Calculated properties

Compound & Space group & Theory & Remark & Longitudinal speed of sound in a polycrystal [km/s] & Transverse speed of sound in a polycrystal [km/s] & Elastic Debye temperature [K] \\
\hline
orthorhombic NbTiAl & #74 & PBEsol & - & 6.551 & 3.682 & 479.6 \\
PtGeSe2Te2 & P-1 & r2SCAN+rVV10 & doubtful: it relaxed to a cell whose proportions differ from the given one's by over 8% & 2.860 & 1.643 & 186.3 \\
orthorhombic Ba$_{2}$Mn$_{2}$FeCoP$_{4}$ & #21 & PBEsol & - & 5.401 & 3.137 & 400.1 \\
tetragonal Ta$_{3}$VRh$_{4}$ & #139 & PBEsol & - & 5.250 & 2.616 & 355.4 \\
inverse perovskite La$_{3}$InN & - & PET-OMAD-S (machine-learned potential) & - & 3.966 & 2.128 & 237.4 \\
monoclinic Cd$_{2}$Br$_{5}$Cl & #5 & PBEsol & - & 1.232 & 0.695 & 69.80 \\
cubic Sr$_{3}$AsCl$_{3}$ & #221 & PET-OMAD-S (machine-learned potential) & - & 4.377 & 2.496 & 262.4 \\
trigonal MgBe$_{4}$CdTe$_{6}$ & #143 & PBEsol & - & 4.063 & 2.215 & 249.6 \\